Calculated properties

H-covered Si(001)-2×1, gain peak (mostly the antisymmetric stretch of H bonded to two Si) in the infrared difference spectrum (after less before, reacting groups only, field normal to the surface, 20 cm-1 line width) of the step H* + H* → H2(g) (with both atoms from the first of two neighbouring top atoms that aren't dimerised (SiH-H and SiH-H); each site atom also has an outer H), 2.4 nm² cell by r²SCAN+rVV10 (remark: not checked against measurements; the product may have lower forms) → infrared intensity per cell of a single line as high as the gain peak 7.1 km/mol
m-HfO2(-111) surface without adsorbates, gain peak (mostly the C-H stretch of CH3 bonded to Si) in the infrared difference spectrum (after less before, reacting groups only, field normal to the surface, 20 cm-1 line width) of the step SiMe3Cl → SiMe3* + Cl*, computational cell 1.3 nm² in area by r²SCAN+rVV10 (remark: not checked against measurements; the product may have lower forms) → infrared intensity per cell of a single line as high as the gain peak 5.3 km/mol